DFT results

formula & system & functional & remark & result \\
\hline
gaseous SbH2(iPr) & name: dihydrido(isopropyl)antimony & ωB97M-V//ωB97X-D3(BJ) & - & antimony 5p content of the orbital vacated by vertical electron removal 60 %; carbon 2p content of the orbital vacated by vertical electron removal 18 %; antimony 5s content of the orbital vacated by vertical electron removal 11 %; hydrogen 1s content of the orbital vacated by vertical electron removal 9 %; √⟨r²⟩ of the orbital emptied upon vertical ionization 1.9 Å \\
gaseous Sb(NH2) & name: amidoantimony & ωB97M-V//ωB97X-D3(BJ) & a ground state's spin is unsure & antimony 5p content of the orbital vacated by vertical electron removal 81 %; nitrogen 2p content of the orbital vacated by vertical electron removal 17 %; √⟨r²⟩ of the orbital emptied upon vertical ionization 1.8 Å \\
gaseous SbH2(tBu) & name: (tert-butyl)dihydridoantimony & ωB97M-V//ωB97X-D3(BJ) & - & antimony 5p content of the orbital vacated by vertical electron removal 58 %; carbon 2p content of the orbital vacated by vertical electron removal 22 %; hydrogen 1s content of the orbital vacated by vertical electron removal 9 %; antimony 5s content of the orbital vacated by vertical electron removal 9 %; √⟨r²⟩ of the orbital emptied upon vertical ionization 2.0 Å \\
gaseous SbMe3 & name: trimethylantimony & ωB97M-V//ωB97X-D3(BJ) & - & antimony 5p content of the orbital vacated by vertical electron removal 58 %; carbon 2p content of the orbital vacated by vertical electron removal 16 %; antimony 5s content of the orbital vacated by vertical electron removal 16 %; hydrogen 1s content of the orbital vacated by vertical electron removal 7 %; √⟨r²⟩ of the orbital emptied upon vertical ionization 1.9 Å \\
gaseous SbH2(NCO) & name: dihydrido(isocyanato)antimony & ωB97M-V//ωB97X-D3(BJ) & - & antimony 5p content of the orbital vacated by vertical electron removal 41 %; nitrogen 2p content of the orbital vacated by vertical electron removal 21 %; antimony 5s content of the orbital vacated by vertical electron removal 14 %; oxygen 2p content of the orbital vacated by vertical electron removal 10 %; hydrogen 1s content of the orbital vacated by vertical electron removal 10 %; √⟨r²⟩ of the orbital emptied upon vertical ionization 2.1 Å \\